[r2SCAN+rVV10] rhombohedral ZrNI [R-3m, rhombohedral], at a temperature of 300 K: median mean free path (MFP) of heat-conducting phonons = 71 nm, median v_g of heat-carrying phonons = 2.6 km/s, median phonon lifetime (heat-carrying modes) = 22 ps
[r2SCAN+rVV10] BaIn2Se2S2 [Cccm], at 600 K: median mean free path (MFP) of heat-conducting phonons = 23 nm, median v_g of heat-carrying phonons = 1.7 km/s, median phonon lifetime (heat-carrying modes) = 13 ps